DFT results

[HSE06] MgO in Fm-3m, N on O's site, charge +2, spin 1/2, about C2v symmetry (remark: this charge is never the stable one): combined contribution of all magnesium atoms to the net spin magnetisation = 0.04 electrons, combined contribution of all nitrogen atoms to the net spin magnetisation = 0.72 electrons, combined contribution of all oxygen atoms to the net spin magnetisation = 0.23 electrons